Simulation summary

Compound & Space group & System & Method & Mean U by linear response [eV] & Mean V to the ligands by linear response [eV] & D share of the valence-band top by PBEsol+U+V [%] \\
\hline
rhombohedral CrKO2 & No. 166 & element: Cr & PBEsol+U+V & 6.38 & 0.99 & 18 \\